{"compound": "amorphous SiO2 with 4.1 OH per nm²", "system": "reaction BuSH → SBu* + H* (by S-H scission, opening one of the surface's Si-O bonds; BuSH = butanethiol), 1.45 nm² cell", "method": "ωB97M-V//r²SCAN+rVV10", "remark": "r2SCAN+rVV10 missed its lab check on barriers; a lower path may exist; one patch of a glass that a learned potential made; the slab has a lower form", "surface reaction barrier starting from the adsorbed state [eV]": 1.76, "apparent activation energy relative to the separated reactants [eV]": 0.82}
{"compound": "half-OH, half-H terminated Si(100)-(2×1) surface (one of each per dimer, every OH on the same side of the row)", "system": "etch step (*Si)2(*SiH)Si(OH) + HF(g) + H2O(g) → (*Si)(*SiH)SiF(OH) + *SiH + H2O(g) (HF breaking the Si-Si back bond, with H2O as the proton's relay), surface unit cell of 1.18 nm²", "method": "HSE06-D3(BJ)//r²SCAN+rVV10", "remark": "r2SCAN+rVV10 missed its lab check on barriers; a higher saddle may lie on the way", "E(TS) − E(adsorbed state) [eV]": 1.90, "E_TS relative to the separated reactants [eV]": 0.53, "E_a,rev (from the adsorbed products) [eV]": 1.79}